Simulation summary

a free-standing (100) film of 8 cation layers cut from anatase (I41/amd) TiO2, at +2% biaxial strain, bare by one-shot HSE06 on r2SCAN+rVV10 orbitals and geometries (remark: not checked against measurements; these methods wrongly put other TiO2 phases below rutile) => energy relative to the bulk rutile (P42/mnm) phase without strain 146.9 meV per cation, energy of the equally strained crystal that it was cut from relative to the bulk rutile (P42/mnm) phase without strain -65.3 meV per cation